Task: estimate the G0W0 from r2SCAN (with r2SCAN's spin-orbit coupling added) result for silver tetracyanoborate (P-43m).
Answer: smallest vertical gap minus band gap by single-shot GW including spin-orbit effects 0.06 eV